We ran HSEsol on a two-dimensional (2D) nanosheet of GaSe (ε = +1.6% along the shortest lattice translation, zero transverse strain) and found that its electron affinity (EA) is 3.6 eV. We ran r²SCAN on a two-dimensional (2D) nanosheet of HfO2 and found that its electron affinity (EA) is 2.8 eV. We ran PBE on a two-dimensional (2D) nanosheet of PbO and found that its electron affinity (EA) is 2.0 eV. When a two-dimensional (2D) nanosheet of SnBiSbTe4 (biaxially strained in plane by +3%) is calculated with PBE, the electron affinity (EA) is 4.8 eV.